First-principles data

Crystal & Space group & Case & experimental value & Functional & Remark & Result \\
\hline
Ta3Nb2N5 & P-6m2 & - & - & DFT-PBEsol & - & density of states within about 0.4 eV of the Fermi energy 0.122 states/eV per atom \\
Pd2AsTe & P21/c & Sn substituting for As, 1 in 8 & - & BEEF-vdW & - & density of states within about 0.4 eV of the Fermi energy 0.466 states/eV per atom \\
Hf3Zr2Se6Te4 & P3m1 & neutral antisite Se on the Te sublattice (site 1 of 4), 45 atoms/cell & - & OFR2 & - & density of states within about 0.4 eV of the Fermi energy 0.214 states/eV per atom \\
TaIrSi & Pnma & W incorporated on the Ta sublattice, 1 of 8 replaced & - & DFT-PBEsol & - & density of states within about 0.4 eV of the Fermi energy 0.366 states/eV per atom \\
Nb15In & Pm-3m & neutral vacant Nb site (site 2 of 4), 32 atoms/cell & - & DFT-PBEsol & - & density of states within about 0.4 eV of the Fermi energy 1.082 states/eV per atom \\
Sr3ScTi2O9 & P-3m1 & - & - & SCAN+rVV10 & - & density of states within about 0.4 eV of the Fermi energy 0.412 states/eV per atom \\
SrRh2SiGe & Cmme & Al incorporated on the Si sublattice, 1 of 6 replaced & - & HSE12s & - & density of states within about 0.4 eV of the Fermi energy 0.335 states/eV per atom \\
TaSn2Se6 & - & neutral Se-on-Sn antisite in a sheet, 27-atom cell & - & DFT-HSE06 & - & density of states within about 0.4 eV of the Fermi energy 0.210 states/eV per atom \\
SnSi7 & P2_1/m & - & - & rev-vdW-DF2 & - & density of states within about 0.4 eV of the Fermi energy 0.130 states/eV per atom \\
Fe3O4 & Amm2 & - & Fe3O4 (Fd-3m): ordered moment 3.82 μB (for Fe, A site, polarized neutron diffraction) & DFT-PBEsol & doubtful: it relaxed to a cell whose proportions differ from the given one's by over 8% & density of states within about 0.4 eV of the Fermi energy 0.544 states/eV per atom; largest local magnetic moment (spin contribution) 3.472 Bohr magnetons \\
Ti6Cu4In3Pb3 & Amm2 & - & - & r2SCAN+rVV10 & - & density of states within about 0.4 eV of the Fermi energy 0.625 states/eV per atom \\
BaIrNiZn & R3m & - & - & HISS & - & density of states within about 0.4 eV of the Fermi energy 0.364 states/eV per atom \\
Y5InAl2 & Fmmm & neutral Al-on-Y antisite (4-fold site), 32-atom cell & - & DFT-HSE06 & - & density of states within about 0.4 eV of the Fermi energy 0.665 states/eV per atom \\
Au3Cu2 & Fmmm & - & - & r2SCAN+D3(BJ) & - & density of states within about 0.4 eV of the Fermi energy 0.272 states/eV per atom \\
Sr2RhPd3In4 & C222 & Cd incorporated on the In sublattice (site 2 of 3), 1 of 12 replaced & - & DFT-HSE06 & - & density of states within about 0.4 eV of the Fermi energy 0.415 states/eV per atom \\
Ba3Al5 & P6_3/mmc & Ga incorporated on the Al sublattice (3-fold site), 1 of 20 replaced & - & MS-B86bl & - & density of states within about 0.4 eV of the Fermi energy 0.433 states/eV per atom \\